DFT results

| Compound | Space group | System | Method | Remark | Result |
|---|---|---|---|---|---|
| cubic perovskite BaMoO3 | Pm-3m | - | HSEsol | - | density of states within about 0.4 eV of the Fermi level 0.277 states/eV per atom |
| CdMg2O4Zn | Pm | neutral Mg vacancy (site 1 of 4), supercell size: 32 atoms, reference: pure elements | r2SCAN meta-GGA | - | formation energy 8.6 eV |
| Fe4Ge | I4/m | (110) slab, film 4.4 angstroms in thickness | HSE06 hybrid DFT | - | density of states within about 0.2 eV of the Fermi level 0.342 states/eV per atom; spin polarisation near the Fermi level -43.74 %; largest spin moment on one atom 3.221 μB |
| Pb4CdS3Se2 | R3m | (11-20) surface, 6.2 Å film | DFT-LDA | doubtful: the cell's symmetry or starting geometry may have kept it from a lower structure | ionization potential 4.9 eV |
| WZn6 | Fm-3m | substitutional Mo impurity at the W site, site fraction 1/4 | HISS | - | density of states within about 0.4 eV of the Fermi level 0.387 states/eV per atom |
| FrInO2 | I-42d | (110) slab, film 20.2 angstroms in thickness | HISS | doubtful: the cell may not be fully relaxed | ionization potential 5.8 eV |
| As5Ca8S | I-4 | substitutional Al impurity at the As site (site 2 of 2), site fraction 1/10 | r2SCAN meta-GGA | - | substitution energy 2.5 eV |
| CaLa2Pt2 | P4/mbm | neutral interstitial Pt, 30 atoms/cell | OFR2 | - | density of states within about 0.4 eV of the Fermi level 0.759 states/eV per atom |